Computed values

Formula	System	Functional	Remark	Result
clean W(110)	reaction HfCp2Me2 → Hf(C5H5)2Me* + Me* (HfCp2Me2 = bis(cyclopentadienyl)dimethylhafnium) at a full inhibitor layer of butanethiol (bound by BuSH → C4H9S* + ½ H2; 6.1 per nm²), A = 1.48 nm², P = 10 Pa	transition-state theory on rev-vdW-DF2//r²SCAN+rVV10	not checked against measurements; a surface atom is drawn up, over an unknown barrier; from a constrained structure, not a true saddle; the final products' energy is unknown; with estimated vibrations	log10(net TOF / s⁻¹) at 150 °C, without competing reactions -98.6; log10(net TOF / s⁻¹) at 250 °C, without competing reactions -80.5; log10(net TOF / s⁻¹) at 350 °C, without competing reactions -68.2
OCH₃-covered SiO₂(101) in the α-cristobalite phase with an areal density of 4.9 OCH₃/nm²	reaction Ru(tmm)(CO)3 → Ru(tmm)(CO)2* + CO (Ru(tmm)(CO)3 = tricarbonyl(trimethylenemethane)ruthenium), A = 1.63 nm², P = 10 Pa	transition-state theory on optB88-vdW//r²SCAN+rVV10	r2SCAN+rVV10 missed its lab check on sticking probabilities	log10(net TOF / s⁻¹) at 150 °C, without competing reactions -13.9; log10(net TOF / s⁻¹) at 250 °C, without competing reactions -11.3; log10(net TOF / s⁻¹) at 350 °C, without competing reactions -9.4; log10(net TOF / s⁻¹) at 450 °C, without competing reactions -8.1
clean Ru(0001)	reaction [C6H17N2Si]* + Ru(acac)2(CO)2 → [C6H17N2Si]Ru(acac)2(CO)* + CO (Ru(acac)2(CO)2 = bis(acetylacetonato)dicarbonylruthenium) at a full inhibitor layer of bis(dimethylamino)dimethylsilane (bound by SiMe2(NMe2)2 → SiC6H17N2* + ½ H2; 1.9 per nm²), A = 1.57 nm², P = 10 Pa	transition-state theory on optB88-vdW//r²SCAN+rVV10	not checked against measurements; from a constrained structure, not a true saddle; with estimated vibrations	log10(net TOF / s⁻¹) at 150 °C, without competing reactions -15.7; log10(net TOF / s⁻¹) at 250 °C, without competing reactions -13.4; log10(net TOF / s⁻¹) at 350 °C, without competing reactions -11.8
OH-terminated amorphous HfO₂ (6.7 OH nm⁻²)	reaction HfCl4 → HfCl3* + Cl* at a full inhibitor layer of dichlorodimethylsilane (bound by SiMe2Cl2 + H* → SiC2H6Cl* + HCl; 3.3 per nm²), A = 1.19 nm², P = 10 Pa	transition-state theory on r²SCAN+rVV10	not checked against measurements; an unconfirmed saddle; one patch of a glass that a learned potential made; the product can fall back, so it assumes a further step that takes 1 s; with estimated vibrations	log10(net TOF / s⁻¹) at 150 °C, without competing reactions -21.8; log10(net TOF / s⁻¹) at 250 °C, without competing reactions -20.2; log10(net TOF / s⁻¹) at 350 °C, without competing reactions -19.1
bare TiN(100) surface	reaction [C4H9S]* + Y(MeCp)3 → MeCp* + [C4H9S]Y(MeCp)2 (Y(MeCp)3 = tris(methylcyclopentadienyl)yttrium) at a full inhibitor layer of butanethiol (bound by BuSH → C4H9S* + ½ H2; 5.6 per nm²), A = 1.78 nm², P = 10 Pa	transition-state theory on optB88-vdW//r²SCAN+rVV10	not checked against measurements; an inhibitor lifts off the surface, over an unknown barrier; from a constrained structure, not a true saddle; its electronic state is in doubt; the final products' energy is unknown; the reference layer relaxed to a lower form; with estimated vibrations	log10(net TOF / s⁻¹) at 150 °C, without competing reactions -52.4; log10(net TOF / s⁻¹) at 250 °C, without competing reactions -42.6; log10(net TOF / s⁻¹) at 350 °C, without competing reactions -35.9